DFT results

HfCl4 adsorbed on pristine Ru(0001) (simulation cell cross-section 1.01 nm²) was studied in r2SCAN+rVV10, where its molecular adsorption energy (negative if bound) equals -2.91 eV.
HfCl4 adsorbed on a full inhibitor layer of hexanethiol (bound by HexSH → C6H13S* + ½ H2; 6.1 per nm²), less one molecule per cell, on pristine W(110) (simulation cell cross-section 1.48 nm²) was studied in optB88-vdW//r2SCAN+rVV10 (remark: not checked against measurements; the reference layer relaxed to a lower form), where its molecular adsorption energy (negative if bound) equals -0.65 eV.
Within rev-vdW-DF2//r2SCAN+rVV10, tricarbonyl(trimethylenemethane)ruthenium adsorbed on a full inhibitor layer of acetylacetone (enol) (bound by Hacac → C5H7O2* + ½ H2; 3.3 per nm²) on pristine Mo(110) (simulation cell cross-section 1.54 nm²) (remark: not checked against measurements) is found to have a molecular adsorption energy (negative if bound) of -0.45 eV.
Within r2SCAN+rVV10, MoO2Cl2 adsorbed on a full inhibitor layer of HCOOH (bound by HCOOH + OH* → CHO2* + H2O; 4.5 per nm²) on amorphous Al2O3 with 7.2 OH per nm² (1.11 nm² cell) (remark: not checked against measurements; one patch of a glass that a learned potential made; the slab has a lower form) is found to have a molecular adsorption energy (negative if bound) of -1.01 eV.
Within HSE06-D3(BJ)//r2SCAN+rVV10, bis(ethylcyclopentadienyl)ruthenium adsorbed on a full inhibitor layer of 1,3-dimethylimidazol-2-ylidene (bound by IMe + H* → C5H9N2*; 0.7 per nm²) on OH-terminated amorphous SiO₂ (4.1 OH nm⁻²) (simulation cell cross-section 1.45 nm²) (remark: not checked against measurements; one patch of a glass that a learned potential made; the slab has a lower form) is found to have a molecular adsorption energy (negative if bound) of -1.03 eV.
Within r2SCAN+rVV10, bis(ethylcyclopentadienyl)ruthenium adsorbed on a full inhibitor layer of chlorotrimethylsilane (bound by SiMe3Cl → SiC3H9* + Cl*; 2.2 per nm²) on clean TiN (100) facet (simulation cell cross-section 1.78 nm²) (remark: not checked against measurements) is found to have a molecular adsorption energy (negative if bound) of -0.78 eV.
Within optB88-vdW//r2SCAN+rVV10, tricarbonyl(trimethylenemethane)ruthenium adsorbed on a full inhibitor layer of CF3COOH (bound by CF3COOH + NH2* → C2O2F3* + NH3; 3.4 per nm²) on amorphous Si₃N₄ film surface with NH₂ and NH site densities of 4.3 and 4.3 nm⁻², respectively (simulation cell cross-section 1.16 nm²) (remark: not checked against measurements; one patch of a glass that a learned potential made; the slab has a lower form) is found to have a molecular adsorption energy (negative if bound) of -0.74 eV.
MoO2Cl2 adsorbed on a full inhibitor layer of (dimethylamino)trimethylsilane (bound by SiMe3(NMe2) + H* → SiC3H9* + C2H7N; 2.5 per nm²) on amorphous HfO2 with 6.7 OH per nm² (1.19 nm² cell) was studied in r2SCAN+rVV10 (remark: not checked against measurements; one patch of a glass that a learned potential made), where its molecular adsorption energy (negative if bound) equals -1.19 eV.